DFT results

## dihafnium selenide, (0001)-oriented slab, around 12 angstroms thick, outermost hafnium swapped out for zirconium
PBEsol results
density of states within about 0.2 eV of the Fermi energy: 1.205 states/eV per atom

## TaCo4Al5 [P4/mmm], (110) surface plane, film thickness 6.0 Å
PBEsol results
density of states within about 0.2 eV of the Fermi energy: 0.913 states/eV per atom